Crystal  System  Theory  Remark  E_ads (negative for stable adsorption) [eV]
Zr(NEtMe)4 adsorbed on α-cristobalite SiO2(101) with 2.4 OSiMe3 and 2.4 OH per nm²  coverage 0.61 × 10¹⁴ cm⁻², molecular state  HSE06-D3//r2SCAN+rVV10  not checked against measurements; one of several forms of this termination  -0.93